DFT results

According to SCAN0, Hg2Cd2S2TeSe [P1] (remark: doubtful: it includes the strain energy of another functional's geometry) has an E − E(R3m ordering) of -11.39 meV per atom.
At the HSE06+D3(BJ) level, Nb₂Re₂S₅Te₃ [P3m1] ((0001) in-plane biaxial strain of +2%, no out-of-plane cell relaxation) shows a calculated energy band gap of 0.00 eV.
According to DFT-PBEsol, V3RhGaTe8 [R3m] has a magnetic moment per atom of 0.13 μB/atom.
According to DFT-r2SCAN, ZnSe [I-43m] has a median optical excitation energy of 5.812 eV.